Computed values

## ScIrV2O8 (Pnnm)
r2SCAN+U results
formation energy from the elements: -2.37 eV/atom

## Zr₅Bi₃ (P6₃/mcm, No. 193)
r2SCAN+rVV10 results
remark: the magnetic order is undecided
net magnetization: 0.17 μ_B/atom

## Rb₂VSe₃(111) slab (Fmmm, No. 69)
the study of adsorption in HSE06+D4 (starting from r2SCAN+rVV10's structures) results
ΔE_H* (HSE06+D4): 0.00 eV

## Os₂Be₂AlSi (C2, No. 5)
DFT (r2SCAN) results
net magnetization: 0.00 μ_B/atom